First-principles data

We ran r2SCAN+rVV10 on AgZnInTe₃ in Cm, no. 8 and found that its lattice thermal conductivity in its best direction at 300 K by the Boltzmann equation in r2SCAN is 2.70 W/(m K).
We ran r2SCAN meta-GGA on HgSnTeO₆ in P3̄1c, no. 163 and found that its lattice thermal conductivity in its best direction at 300 K by the Boltzmann equation in r2SCAN is 5.26 W/(m K) and its rise in the lattice thermal conductivity in r2SCAN at 300 K with one isotope of each element is 0.99 %.
When half-Heusler ThNiSn is calculated with r2SCAN meta-GGA, the lattice thermal conductivity in its best direction at 300 K by the Boltzmann equation in r2SCAN is 6.58 W/(m K).
We ran r2SCAN meta-GGA on LuGaO3 in P63cm and found that its lattice thermal conductivity in its best direction at 300 K by the Boltzmann equation in r2SCAN is 17.09 W/(m K).
We ran r2SCAN+rVV10 on Mg3ZnTe4 in I-42m (temperature: 300) and found that its lattice thermal conductivity in its best direction at 300 K by the Boltzmann equation in r2SCAN is 11.17 W/(m K), its mean lattice thermal conductivity with one isotope of each element at 300 K by the Boltzmann equation in r2SCAN is 11.40 W/(m K), its share of the heat-carrying phonons' scattering that is by four-phonon collisions at 300 K by the Boltzmann equation in r2SCAN is 18.7 %, its free path beyond which half of the heat is carried at 300 K by the Boltzmann equation in r2SCAN is 237.6 nm, its lattice thermal conductivity along a at 300 K by the Boltzmann equation in r2SCAN is 11.17 W/(m K) and its lattice thermal conductivity along b at 300 K by the Boltzmann equation in r2SCAN is 11.17 W/(m K).
We ran r2SCAN meta-GGA on Sr₆ZrO₈ in Fm3̄m, no. 225 and found that its lattice thermal conductivity in its best direction at 300 K by the Boltzmann equation in r2SCAN is 4.79 W/(m K).
When Li₃LaBi₂ in P3̄m1, no. 164 is calculated with r2SCAN+rVV10, the lattice thermal conductivity in its best direction at 300 K by the Boltzmann equation in r2SCAN is 4.61 W/(m K).
We ran r2SCAN+rVV10 on Cd4Te3Se in Pmm2 and found that its lattice thermal conductivity in its best direction at 300 K by the Boltzmann equation in r2SCAN is 3.91 W/(m K).
We ran r2SCAN meta-GGA on Y₃AlSe₆ in Cmc2₁, no. 36 and found that its lattice thermal conductivity in its best direction at 300 K by the Boltzmann equation in r2SCAN is 2.45 W/(m K).
We ran r2SCAN+rVV10 on chalcopyrite AgAlS₂ and found that its lattice thermal conductivity in its best direction at 300 K by the Boltzmann equation in r2SCAN is 1.09 W/(m K).
We ran r2SCAN meta-GGA on CaCdZn₂O₄ in I4̄2m, no. 121 and found that its lattice thermal conductivity in its best direction at 300 K by the Boltzmann equation in r2SCAN is 11.32 W/(m K).
When kyanite (Al₂SiO₅) is calculated with r2SCAN meta-GGA, the lattice thermal conductivity in its best direction at 300 K by the Boltzmann equation in r2SCAN is 26.72 W/(m K).
We ran r2SCAN meta-GGA on Sr₄Ta₂O₉ in P3̄c1, no. 165 and found that its lattice thermal conductivity in its best direction at 300 K by the Boltzmann equation in r2SCAN is 2.07 W/(m K).
When Nd₂Mo₄O₁₅ in P1̄, no. 2 is calculated with r2SCAN meta-GGA, the lattice thermal conductivity in its best direction at 300 K by the Boltzmann equation in r2SCAN is 0.91 W/(m K).
We ran r2SCAN+rVV10 on AgZn2GaS4 in I-42m and found that its lattice thermal conductivity in its best direction at 300 K by the Boltzmann equation in r2SCAN is 4.79 W/(m K).
We ran r2SCAN meta-GGA on Zn₂Sn₂AsP₃ in C2, no. 5 and found that its lattice thermal conductivity in its best direction at 300 K by the Boltzmann equation in r2SCAN is 27.66 W/(m K).